First-principles data

[r2SCAN+rVV10 with HSE06 band edges] ZrRu(110) (Pm-3m)/HfSiO4(101) (I41/amd) contact (remark: this method failed a lab check: a barrier's change between two metals on one substrate): electron injection barrier = 2.27 eV, hole injection barrier = 5.02 eV
[r2SCAN+rVV10] film of CdSe(100) (F-43m) on SnO(001) (P4/nmm): work of separation = 0.276 J/m2, shortest nearest-neighbor distance across the interface = 3.14 angstrom, interface dipole potential = 0.806 eV
[r2SCAN+rVV10 with HSE06 band edges] Ag(100) (Fm-3m)/Ba2PbO4(001) (I4/mmm) contact (remark: this method failed a lab check: a barrier's change between two metals on one substrate): electron injection barrier = 0.0178 eV, hole injection barrier = 2.39 eV
[HSE06+SOC] AlP/In0.4375Al0.4375Ga0.125P on GaAs(001): ΔEc (In0.4375Al0.4375Ga0.125P relative to AlP) = 0.438 eV, ΔEv (AlP relative to In0.4375Al0.4375Ga0.125P) = -0.160 eV, theoretical band gap Eg of AlP = 1.89 eV, theoretical band gap Eg of In0.4375Al0.4375Ga0.125P = 2.16 eV